First-principles data

monoclinic HfO2 (space group P2_1/c), Se substituting for O (Se_O), charge +1, spin 1/2, on the O site with 3 Hf at a mean 2.08 Å, about C1 symmetry, nucleus: O with 3 Hf at 2.08 to 2.19 Å, 2.55 Å from the atom with the most spin
functional: DD-PBE0 on HSE06 geometries
remark: this charge is never the stable one
isotropic ¹⁷O hyperfine coupling a: -12.7 MHz
axial ¹⁷O hyperfine coupling b (A∥ = a + 2b): -8.05 MHz
quadrupole coupling eQVzz/h of ¹⁷O: -1.37 MHz
net spin on the atom (in its Voronoi cell): 0.049 electrons